Simulation summary

When rhombohedral Mg2PBr (R3m) is calculated with PET-OMat-S+D3(BJ) (machine-learned potential) (remark: without LO-TO splitting), the highest optical phonon frequency at Γ is 414 1/cm.

We ran PET-MAD-S 1.6 (machine-learned potential) on tetragonal SnSi2 (I-4m2) (biaxially strained by +1.6% in the (110) plane, cell otherwise fixed) (remark: without LO-TO splitting) and found that its highest optical phonon frequency at Γ is 425 1/cm.